rev-vdW-DF2 predicts that TiCpCl3 adsorbed on Al-terminated γ-TiAl(110) precovered with 3.7 CH3CH(CH2)CH3 per nm² (slab cell with a surface area of 1.37 nm²) (remark: the surface itself rearranges; may include a further rebuilding of the surface) has a d_max(Ti-C) within the adsorbate of 2.37 Å, a C-C bond length of the adsorbed species of 1.42 Å and an intra-adsorbate Ti–Cl bond length of 2.24 Å.